First-principles data

Calculations on MgMoN2 (P63/mmc) (-1% uniaxial strain along [0001]) with hybrid DFT (HSE06) yield a calculated smallest direct gap of 2.395 eV, an energy relative to the unstrained cell of 1.670 meV/atom and a uniaxial stress, positive in tension of -5.634 GPa.
Calculations on orthorhombic PNS (No. 24) with hybrid DFT (HSE06) yield a calculated smallest direct gap of 3.863 eV.